Calculated properties

Q: What does scalar-relativistic Hartree-Fock give for an isolated pair of neutral O and I atoms (lowest electronic state found, relative to the separate atoms) (remark: not checked against measurements)?
A: The interaction energy (0.2 Å apart) is 7814.8 eV, the interaction energy (0.25 Å apart) is 4819.6 eV, the interaction energy (0.3 Å apart) is 3178.9 eV, the interaction energy (0.35 Å apart) is 2218.6 eV, the interaction energy (0.4 Å apart) is 1601.5 eV and the interaction energy (0.45 Å apart) is 1170.2 eV.

Q: What does scalar-relativistic MP2 give for an isolated pair of neutral As and Sn atoms (lowest electronic state found, relative to the separate atoms) (remark: not checked against measurements)?
A: The interaction energy (1.4 Å apart) is 29.79 eV, the interaction energy (1.5 Å apart) is 18.58 eV, the interaction energy (1.6 Å apart) is 11.04 eV, the interaction energy (1.8 Å apart) is 2.566 eV, the interaction energy (2 Å apart) is -0.997 eV and the interaction energy (2.2 Å apart) is -2.191 eV.

Q: What does scalar-relativistic ωB97M-V give for the O–V pair (neutral atoms, isolated) (pair energy minus the sum of the isolated-atom energies, lowest state found) (remark: not checked against measurements)?
A: The interaction energy (0.9 Å apart) is 33.76 eV, the interaction energy (1 Å apart) is 17.07 eV, the interaction energy (1.1 Å apart) is 6.918 eV, the interaction energy (1.2 Å apart) is 0.600 eV, the interaction energy (1.3 Å apart) is -3.170 eV and the interaction energy (1.4 Å apart) is -5.187 eV.

Q: What does scalar-relativistic r²SCAN give for the Tc–Rh pair (neutral atoms, isolated) (pair energy minus the sum of the isolated-atom energies, lowest state found) (remark: not checked against measurements)?
A: The interaction energy (0.3 Å apart) is 11338.9 eV, the interaction energy (0.35 Å apart) is 7792.1 eV, the interaction energy (0.4 Å apart) is 5391.0 eV, the interaction energy (0.45 Å apart) is 3806.9 eV, the interaction energy (0.5 Å apart) is 2780.6 eV and the interaction energy (0.6 Å apart) is 1584.3 eV.

Task: estimate the scalar-relativistic MP2 result for the As–Lu pair (neutral atoms, isolated) (pair energy minus the sum of the isolated-atom energies, lowest state found) (remark: not checked against measurements).
Answer: interaction energy (0.6 Å apart) 1479.4 eV, interaction energy (0.7 Å apart) 809.6 eV, interaction energy (0.8 Å apart) 470.3 eV, interaction energy (0.9 Å apart) 287.3 eV, interaction energy (1 Å apart) 180.5 eV and interaction energy (1.1 Å apart) 114.2 eV

Q: What does scalar-relativistic LDA give for an isolated pair of neutral Al and P atoms (lowest electronic state found, relative to the separate atoms) (remark: not checked against measurements)?
A: The interaction energy (0.9 Å apart) is 73.65 eV, the interaction energy (1 Å apart) is 49.48 eV, the interaction energy (1.1 Å apart) is 33.58 eV, the interaction energy (1.2 Å apart) is 22.44 eV, the interaction energy (1.3 Å apart) is 14.33 eV and the interaction energy (1.4 Å apart) is 8.424 eV.

Task: estimate the scalar-relativistic r²SCAN result for the H–Fe pair (neutral atoms, isolated) (pair energy minus the sum of the isolated-atom energies, lowest state found) (remark: not checked against measurements).
Answer: interaction energy (0.05 Å apart) 5223.8 eV, interaction energy (0.07 Å apart) 3308.9 eV, interaction energy (0.1 Å apart) 1961.2 eV, interaction energy (0.125 Å apart) 1385.4 eV, interaction energy (0.15 Å apart) 1029.1 eV and interaction energy (0.2 Å apart) 618.8 eV

Task: estimate the scalar-relativistic ωB97M-V result for an isolated pair of neutral K and In atoms (lowest electronic state found, relative to the separate atoms) (remark: not checked against measurements).
Answer: interaction energy (1.2 Å apart) 69.89 eV, interaction energy (1.3 Å apart) 48.68 eV, interaction energy (1.4 Å apart) 34.03 eV, interaction energy (1.5 Å apart) 23.91 eV, interaction energy (1.6 Å apart) 16.91 eV and interaction energy (1.8 Å apart) 8.636 eV

Task: estimate the scalar-relativistic r²SCAN result for the V–Kr pair (neutral atoms, isolated) (pair energy minus the sum of the isolated-atom energies, lowest state found) (remark: not checked against measurements; r2SCAN's free V atom has a configuration that isn't the lowest in CCSD(T)).
Answer: interaction energy (2.6 Å apart) 0.122 eV, interaction energy (2.8 Å apart) 0.030 eV and interaction energy (3 Å apart) -0.006 eV

Task: estimate the scalar-relativistic r²SCAN result for the Xe–Re pair (neutral atoms, isolated) (pair energy minus the sum of the isolated-atom energies, lowest state found) (remark: not checked against measurements).
Answer: interaction energy (0.9 Å apart) 508.2 eV, interaction energy (1 Å apart) 326.1 eV and interaction energy (1.1 Å apart) 212.9 eV

Task: estimate the scalar-relativistic Hartree-Fock result for an isolated pair of neutral Cl and Os atoms (lowest electronic state found, relative to the separate atoms) (remark: not checked against measurements).
Answer: interaction energy (0.7 Å apart) 579.9 eV, interaction energy (0.8 Å apart) 353.3 eV and interaction energy (0.9 Å apart) 217.2 eV

Q: What does scalar-relativistic MP2 give for an isolated pair of neutral Mg and K atoms (lowest electronic state found, relative to the separate atoms) (remark: not checked against measurements)?
A: The interaction energy (0.4 Å apart) is 1096.3 eV, the interaction energy (0.45 Å apart) is 802.0 eV, the interaction energy (0.5 Å apart) is 591.0 eV, the interaction energy (0.6 Å apart) is 341.3 eV, the interaction energy (0.7 Å apart) is 213.7 eV and the interaction energy (0.8 Å apart) is 143.8 eV.

Task: estimate the scalar-relativistic MP2 result for a free pair of neutral helium atoms (pair energy minus the sum of the isolated-atom energies, lowest state found) (remark: the same calculation in r2SCAN missed its lab check on noble gases' repulsion below 80 eV).
Answer: interaction energy (0.25 Å apart) 88.25 eV, interaction energy (0.3 Å apart) 65.42 eV, interaction energy (0.35 Å apart) 51.21 eV, interaction energy (0.45 Å apart) 33.60 eV, interaction energy (0.5 Å apart) 27.67 eV and interaction energy (0.6 Å apart) 18.97 eV

Task: estimate the scalar-relativistic PBE0 result for an isolated pair of neutral He and Te atoms (lowest electronic state found, relative to the separate atoms) (remark: not checked against measurements).
Answer: interaction energy (0.1 Å apart) 6963.5 eV, interaction energy (0.125 Å apart) 4812.0 eV, interaction energy (0.15 Å apart) 3514.3 eV, interaction energy (0.2 Å apart) 2098.6 eV, interaction energy (0.25 Å apart) 1354.3 eV and interaction energy (0.3 Å apart) 905.3 eV

Q: What does scalar-relativistic Hartree-Fock give for the Si–I pair (neutral atoms, isolated) (pair energy minus the sum of the isolated-atom energies, lowest state found) (remark: not checked against measurements)?
A: The interaction energy (0.6 Å apart) is 833.6 eV, the interaction energy (0.7 Å apart) is 510.0 eV, the interaction energy (0.8 Å apart) is 315.8 eV, the interaction energy (0.9 Å apart) is 203.3 eV, the interaction energy (1 Å apart) is 136.4 eV and the interaction energy (1.1 Å apart) is 94.25 eV.

Q: What does scalar-relativistic r²SCAN give for the C–Cu pair (neutral atoms, isolated) (pair energy minus the sum of the isolated-atom energies, lowest state found) (remark: not checked against measurements)?
A: The interaction energy (0.9 Å apart) is 33.40 eV, the interaction energy (1 Å apart) is 19.13 eV, the interaction energy (1.1 Å apart) is 10.27 eV, the interaction energy (1.2 Å apart) is 4.689 eV, the interaction energy (1.3 Å apart) is 1.232 eV and the interaction energy (1.4 Å apart) is -0.830 eV.